Simulation summary

- CaTaNbRu3 in I4/mmm: mBEEF volume 17.1 Å³ per atom
- Mg3PdGa2Al3 in P-62m: DFT (r2SCAN) volume 17.7 Å³ per atom
- Zr5Ti3Au2Ag2 in Imm2: DFT (r2SCAN) volume 19.7 Å³ per atom
- TaRh5Ga4 in P4/mmm: DFT (PBEsol) volume 13.8 Å³ per atom